MACE-MPA-0 (machine-learned potential) run on Li2CdGeS3Te [Cm] (remark: without LO-TO splitting) finished: top optical phonon = 340 cm-1
r2SCAN run on rhombohedral Pd₂AuBi₄ [R3̄m], under 2 GPa finished: density of states within about 0.2 eV of the Fermi level = 0.364 states/eV per atom
PBEsol run on rock-salt SnAs [Fm3̄m] (remark: doubtful) finished: volume = 23.3 Å³/atom
PBEsol+DMFT run on cubic TaRuCoGa [F4̄3m], biaxial ε∥ = +1%, (111) plane finished: calculated band gap = 0.00 eV
rev-vdW-DF2 run on Hf5Se9Te [P3m1], -2% biaxial strain in the (0001) plane finished: density of states within about 0.4 eV of the Fermi level = 0.173 states/eV per atom, energy relative to the unstrained cell = 8.209 meV/atom, mean in-plane stress, positive in tension = -2.716 GPa
MS1 run on monoclinic C₂H₆Se₆ [P2₁/c] finished: calculated smallest direct gap = 0.669 eV
r2SCAN run on monoclinic ZnCdHg₃S₂Te₃ [Pm], biaxial ε∥ = -0.5%, (001) plane finished: lattice constant a = 7.586 Å, lattice constant b = 4.363 Å, lattice constant c = 18.21 Å, density = 6.827 g/cm³, mean distance to the nearest neighbour = 2.612 Å, shortest distance from S to its first shell of neighbours = 2.323 Å
r2SCAN run on orthorhombic Nb₅Ir₇ [Pmm2], biaxial ε∥ = +2.4%, (001) plane finished: longest distance from Ir to its first shell of neighbours = 2.992 Å, strain normal to the (001) plane = -1.976 %